| crystal | case | method | result |
|---|---|---|---|
| solid C22H49N3Si3 (SMILES C[Si](C)(C)N(C(=NC1CCCCC1)N([Si](C)(C)C)[Si](C)(C)C)C1CCCCC1) | molecular crystal, space group P-1, 2 formula units per primitive cell | rev-vdW-DF2 | mean Si-N bond length 1.782 Å; mean Si-C bond length 1.883 Å; shortest intermolecular H-H contact 2.16 Å; shortest intermolecular C-H contact 2.85 Å; shortest intermolecular C-C contact 3.61 Å |
| solid C4H14N2Si2 (SMILES CN(C)N1[SiH2]CC[SiH2]1) | molecular crystal, space group P21/c, Z = 4 in the primitive cell | rev-vdW-DF2 | mean Si-N bond length 1.751 Å; mean Si-C bond length 1.891 Å; shortest intermolecular Si-H contact 3.01 Å; shortest intermolecular Si-N contact 3.59 Å; shortest intermolecular H-H contact 2.24 Å |